Ti₃Nb₂C₅ in C2/m, (110) surface plane, 8.7 Å film; LDA; E_vac − EF: 3.60 eV
Mo₃Nb₂Ta in Cmm2, (100) surface plane, 9.6 Å film; r2SCAN; E_vac − EF: 3.70 eV
SnAgSb in F-43m, (110) surface plane, 9.5 Å film; r2SCAN; E_vac − EF: 4.58 eV
Pd2AgSn in Fm-3m, (110) surface, 6.8 Å film; PBEsol; E_vac − EF: 4.74 eV
MnNbAs in P-62m, (10-10) surface plane, 11.1 Å film; HSE12s (remark: not the ground state; doubtful); E_vac − EF: 3.87 eV
MgCN2 in R-3m, (10-10) surface, 6.6 Å film; LDA; E_vac − EF: 4.88 eV
Ga₂ZnMgBa in I-4m2, (100) surface plane, 4.5 Å film; v2-sregTM; E_vac − EF: 2.70 eV
BiPd₄Pt₄ in I4/mmm, (110) surface plane, 12.0 Å film; HSE06; E_vac − EF: 5.39 eV
GaZn₂Hf₂ in P4/mbm, (100) surface plane, 6.4 Å film; r2SCAN; E_vac − EF: 3.66 eV
InPdPtLa in P-6m2, (11-20) surface plane, 4.6 Å film; r2SCAN; E_vac − EF: 3.41 eV
GdNiAl in P-62m, (10-10) surface, 17.7 Å film; PBEsol; E_vac − EF: 2.99 eV
Ag₂FeLa₅, (010)-oriented slab, about 12 Å thick (on the ordered crystal's own axes), with Ce for the outermost La; HSE06; E_vac − EF: 3.10 eV
Pt₂MgSi₂ in C2/m, (010) surface plane, 10.3 Å film; PBEsol; E_vac − EF: 4.47 eV
GaInZn₂Sr in Imm2, (100) surface plane, 8.7 Å film; MS-PBEl; E_vac − EF: 3.51 eV
Ag₂AuMg₃ in P4/mmm, (101) surface plane, 9.3 Å film; optB86b-vdW; E_vac − EF: 3.83 eV
ZnAuPd₂ in Fm-3m, (110) surface plane, 8.8 Å film; HSE06; E_vac − EF: 4.87 eV
Al₂PAs in R-3m, (11-20) surface plane, 5.4 Å film; HSE06; E_vac − EF: 4.65 eV
Al₂MoW in P4mm, (110) surface plane, 11.4 Å film; PBEsol; E_vac − EF: 4.62 eV
Pt₇Ti in I4/mmm, (100) surface plane, 5.8 Å film; SG4; E_vac − EF: 5.26 eV
Sc2Cu2In in P4/mbm, (100) surface, 14.3 Å film; BEEF-vdW; E_vac − EF: 3.58 eV
Al₂RhNb, (110)-oriented slab, about 8 Å thick (on the ordered crystal's own axes), with Ru for the outermost Al; BLYP; E_vac − EF: 4.15 eV
Mg2IrSi2 in P4/mbm, (100) surface, 9.3 Å film; r2SCAN; E_vac − EF: 3.97 eV
Fe₂Ru₂V₃ in R-3m, (0001) surface plane, 17.7 Å film; PBEsol; E_vac − EF: 4.41 eV
MoNb₂Ti in Fm-3m, (110) surface plane, 4.5 Å film; r²SCAN+SOC; E_vac − EF: 4.36 eV